Ca₂TiZrO₆ (P4/mmm, tetragonal), on the lattice of Pb2TiZrO6 by r2SCAN → average nearest-neighbour interatomic distance 2.160 Å, Ca-site bond length averaged over the 12 nearest neighbours 2.865 Å
Ag₂Ni₃P (R3̄m, rhombohedral), on the lattice of Mg2Ni3P by PBE → average nearest-neighbour interatomic distance 2.438 Å, Ag-site bond length averaged over the 16 nearest neighbours 2.850 Å
cubic disilver oxide, +1.2% shear strain between [001] and [110] by PBEsol → average nearest-neighbour interatomic distance 2.038 Å, minimum distance from Ag to its nearest neighbors 2.038 Å, distance from Ag to its farthest first-shell neighbor 2.039 Å
In₂Sb₂S₃Te₃ (Cm, monoclinic), on the lattice of Bi2Sb2S3Te3 by PBE+D3(BJ) → average nearest-neighbour interatomic distance 2.729 Å, In-site bond length averaged over the 6 nearest neighbours 2.859 Å
MgZnO₂ (Pmc2₁, orthorhombic), +3% shear strain between [001] and [100] by PBEsol → average nearest-neighbour interatomic distance 1.967 Å, minimum distance from O to its nearest neighbors 1.960 Å, distance from O to its farthest first-shell neighbor 1.988 Å
TaNbC (P3̄m1, trigonal), +1.5% biaxial strain in the (11-20) plane, other dimensions held by PBE → average nearest-neighbour interatomic distance 2.205 Å, minimum distance from C to its nearest neighbors 2.201 Å, distance from C to its farthest first-shell neighbor 2.231 Å
ZnRh2O4 (Fd-3m), +2% biaxial strain in the (001) plane, other dimensions held by PBE → average nearest-neighbour interatomic distance 2.074 Å, minimum distance from Rh to its nearest neighbors 2.078 Å, distance from Rh to its farthest first-shell neighbor 2.086 Å
HfVSe₄, ultrathin sheet, +1% uniaxial strain along a shortest lattice vector, other dimensions held by PBEsol → average nearest-neighbour interatomic distance 2.543 Å, vertical distance between the top and bottom atoms 3.212 Å, minimum distance from Hf to its nearest neighbors 2.628 Å, distance from Hf to its farthest first-shell neighbor 2.630 Å